Simulation summary

crystal  symmetry  system  method  remark  result
ordered Sn<sub>0.5</sub>Ge<sub>0.5</sub>Se  -  Br dopant on a Se site (Br<sub>Se</sub>) (next to 2 Ge and 1 Sn) in a sheet, on 1 of 16 sublattice sites  HSE06  doubtful: it relaxed to a cell whose proportions differ from the given one's by over 8%  E<sub>vac</sub> − E<sub>F</sub> 4.20 eV
orthorhombic Mg<sub>3</sub>SSe<sub>2</sub>  Immm  -  HSE06  -  theoretical direct band gap 2.898 eV
monoclinic TaSn<sub>3</sub>S<sub>2</sub>Se<sub>6</sub>  P2/m  -  r²SCAN+D3(BJ)+SOC  -  cell volume per atom 25.0 Å³ per atom
tetragonal Sc<sub>5</sub>SiSe<sub>4</sub>  I4/m  -  HSE06  -  DOS within ~0.4 eV of E<sub>F</sub> 0.375 states/eV per atom
Cu2AgZn4  C2/m  -  PBEsol  -  DOS within ~0.4 eV of E<sub>F</sub> 0.240 states/eV per atom
tetragonal FePtNi<sub>2</sub>(100) surface  I-4m2  t<sub>film</sub> = 3.6 Å  HSE06  doubtful: it includes the strain energy of another functional's geometry  surface energy per unit area 2.01 J m⁻²
rhombohedral InGeTe<sub>2</sub>(11-20) surface  R-3m  t<sub>film</sub> = 8.5 Å  PET-OMat-S (machine-learned potential)  -  surface energy per unit area 0.21 J m⁻²
monoclinic CsTlTeSe<sub>2</sub>(010) surface  C2/m  t<sub>film</sub> = 8.1 Å  LDA  doubtful: it includes the strain energy of another functional's geometry  surface energy per unit area 0.31 J m⁻²
orthorhombic CaZnIn<sub>4</sub>(110) surface  Cmcm  t<sub>film</sub> = 13.0 Å  SOGGA  doubtful  DOS within ~0.2 eV of E<sub>F</sub> 0.402 states/eV per atom
CdZn5S2Se4  P3m1  Cl substituting for Se (site 1 of 4), 1 in 12  PBEsol  -  energy of substitution 1.12 eV
tetragonal Mg<sub>2</sub>HgZnS<sub>4</sub>  I-42m  -  WC  doubtful: it includes the strain energy of another functional's geometry  enthalpy of formation -0.97 eV per atom
FePd2Cu  I4/mmm  -  PBEsol  -  longitudinal sound velocity v<sub>l</sub> (polycrystalline) 5.280 km s⁻¹; polycrystalline transverse sound velocity 2.682 km s⁻¹; elastic-constant Debye temperature T<sub>D</sub> 379.0 K